atomic Cl on the Al/Rh-terminated RhAl(110) surface, 1.3 Cl atoms/nm², most stable site
functional: rev-vdW-DF2
vibrational frequency of Cl in the fixed host (lowest of three modes): 78 cm⁻¹
vibrational frequency of Cl in the fixed host (middle of three modes): 117 cm⁻¹
vibrational frequency of Cl in the fixed host (highest of three modes): 218 cm⁻¹

additional Cl atom in a-Ta4N5, in one cell, at the highest saddle of the easiest endless path, with nearby atoms Ta 2.36, N 2.38, N 2.43, N 2.52, N 2.52, Ta 2.58, Ta 2.63, Ta 2.99 Å away
functional: r2SCAN
remark: a learned potential made the glass; no mode is imaginary here, as the unstable one also moves the host
vibrational frequency of Cl in the fixed host (lowest of three modes): 86 cm⁻¹
vibrational frequency of Cl in the fixed host (middle of three modes): 306 cm⁻¹
vibrational frequency of Cl in the fixed host (highest of three modes): 421 cm⁻¹

additional Cl atom in a-Ru50Ta50, in one cell, at the highest saddle of the easiest endless path, with nearby atoms Ru 2.32, Ta 2.39, Ru 2.49, Ru 2.50, Ta 2.60, Ta 2.61 Å away
functional: r2SCAN
remark: a learned potential made the glass; no mode is imaginary here, as the unstable one also moves the host
vibrational frequency of Cl in the fixed host (lowest of three modes): 116 cm⁻¹
vibrational frequency of Cl in the fixed host (middle of three modes): 184 cm⁻¹
vibrational frequency of Cl in the fixed host (highest of three modes): 369 cm⁻¹

atomic Cl on the Si-terminated tetragonal WSi2(112) surface, Cl at 1.2 at./nm², strongest binding site
functional: rev-vdW-DF2
vibrational frequency of Cl in the fixed host (lowest of three modes): 72 cm⁻¹
vibrational frequency of Cl in the fixed host (middle of three modes): 82 cm⁻¹
vibrational frequency of Cl in the fixed host (highest of three modes): 315 cm⁻¹

an extra Cl atom in amorphous Ti35Si22N43, in one cell, at the highest saddle of the easiest endless path, with nearby atoms Ti 2.37, Ti 2.38, N 2.42, N 2.42, Ti 2.44, N 2.49, Ti 2.55 Å away
functional: r2SCAN
remark: a learned potential made the glass; no mode is imaginary here, as the unstable one also moves the host
vibrational frequency of Cl in the fixed host (lowest of three modes): 211 cm⁻¹
vibrational frequency of Cl in the fixed host (middle of three modes): 326 cm⁻¹
vibrational frequency of Cl in the fixed host (highest of three modes): 363 cm⁻¹

Cl adsorbed on Al/Ir-terminated IrAl(110), Cl at 2.0 at./nm², strongest binding site
functional: rev-vdW-DF2
vibrational frequency of Cl in the fixed host (lowest of three modes): 38 cm⁻¹
vibrational frequency of Cl in the fixed host (middle of three modes): 115 cm⁻¹
vibrational frequency of Cl in the fixed host (highest of three modes): 228 cm⁻¹

an extra Cl atom in amorphous Ta2N, in one cell, at the highest saddle of the easiest endless path, with nearby atoms Ta 2.37, Ta 2.37, Ta 2.37, Ta 2.38, Ta 2.63, Ta 2.78 Å away
functional: r2SCAN
remark: a learned potential made the glass; no mode is imaginary here, as the unstable one also moves the host
vibrational frequency of Cl in the fixed host (lowest of three modes): 199 cm⁻¹
vibrational frequency of Cl in the fixed host (middle of three modes): 350 cm⁻¹
vibrational frequency of Cl in the fixed host (highest of three modes): 412 cm⁻¹

Cl absorbed interstitially just beneath the NiSi(111) surface with Ni/Si termination, axes b < a < c, 1.3 Cl atoms/nm², most stable site 2.15 to 4.3 Å deep
functional: rev-vdW-DF2
remark: a whole plane shifted sideways, so it may depend on the slab's size; metastable, as a structure with a displaced host atom lies over 1 eV lower
vibrational frequency of Cl in the fixed host (lowest of three modes): 127 cm⁻¹
vibrational frequency of Cl in the fixed host (middle of three modes): 216 cm⁻¹
vibrational frequency of Cl in the fixed host (highest of three modes): 339 cm⁻¹

TS for inward diffusion of Cl at Al-terminated RuAl(100), chlorine coverage 1.4 nm⁻², connecting the most favorable sites at most 2.15 Å and 2.15–4.3 Å beneath the surface
functional: rev-vdW-DF2
remark: the saddle leads to a state with a displaced host atom
vibrational frequency of Cl in the fixed host (lower of two modes across the path): 351 cm⁻¹
vibrational frequency of Cl in the fixed host (higher of two modes across the path): 369 cm⁻¹